| compound | space group | system | method | remark | directionally averaged hole effective mass (harmonic mean) [mₑ] |
|---|---|---|---|---|---|
| C$_{12}$H$_{12}$Se$_4$ | C2/m | at 4.5 GPa | r2SCAN+D3(BJ) | doubtful | 0.662 |
| BiPbSbB$_2$O$_7$ | R3 | at the lattice parameters of BaBiSbB$_2$O$_7$ | SCAN | - | 0.692 |